Formula	Space group	Case	Method	Remark	Density of states within about 0.4 eV of the Fermi level [states/eV per atom]
YPd4Au3	Pmma	Ag(Au) defect (site 2 of 3), 1 in every 12 substituted	MS0	-	0.363
IrCoPbO6	P312	neutral F interstitial, 27-atom cell	vdW-DF2	doubtful: the cells may be in different spin or electronic states, so their differences needn't come from the stated change	0.560
Sr3PtPd8	C2/m	neutral V(Sr) defect (16-fold site), 36 atoms/cell	DFT-PBEsol	-	0.678
SnSi8C	Cm	neutral V(Si) defect (site 7 of 8), 30 atoms/cell	DFT-r2SCAN	-	0.284
GeSi3C	R-3m	neutral C-on-Ge antisite, 40-atom cell	DFT-PBEsol	-	0.197
RhNiP	P4/nmm	Al(Ni) defect, 1 in every 8 substituted	r2SCAN+rVV10	-	0.314
Sr4Pd5Zn3	P-6m2	-	DFT-PBEsol	-	0.373
Ti2MoAu	Fm-3m	neutral V(Ti) defect, 32 atoms/cell	r2SCAN+SOC	-	0.730